DFT results

According to DFT (PBE), Sr2ZrTiO6 (space group No. 225) (remark: doubtful: the cell and its end members may not have kept one structure) has an energy of mixing from SrTiO3 and SrZrO3 in the Pm-3m structure of 1.437 meV/atom.